Crystal	Space group	Functional	Result
K2Mg2O7Si2	No. 162	r2SCAN shifted to the HSE06 gap	long-wavelength refractive index 1.65; ε_inf 2.73; index of refraction n for 589 nm light 1.66; birefringence Δn at long wavelengths 0.002; refractive-index anisotropy at 589 nm 0.002; Abbe number 77
B3H12Li2Rb	No. 180	r2SCAN shifted to the HSE06 gap	long-wavelength refractive index 1.55; ε_inf 2.42; index of refraction n for 589 nm light 1.57; birefringence Δn at long wavelengths 0.002; refractive-index anisotropy at 589 nm 0.002; Abbe number 49
Cl8Li2MoPb	No. 2	r2SCAN+U+rVV10 shifted to the HSE06 gap	long-wavelength refractive index 2.01; ε_inf 4.03; index of refraction n for 589 nm light 2.00; birefringence Δn at long wavelengths 0.164; refractive-index anisotropy at 589 nm 0.344; direct optical absorption onset E_onset at 1 μm⁻¹ 1.67 eV
BiRb3Sc2Se6	No. 12	r2SCAN+rVV10 shifted to the HSE06 gap	long-wavelength refractive index 2.52; ε_inf 6.33; index of refraction n for 589 nm light 2.74; birefringence Δn at long wavelengths 0.218; refractive-index anisotropy at 589 nm 0.320; Abbe number 8.3